Computed values

Task: estimate the r2SCAN meta-GGA result for ScPtAu2 (P4mm).
Answer: imaginary part of the interband dielectric function at 3 eV 18 and imaginary part of the interband dielectric function at 5 eV 10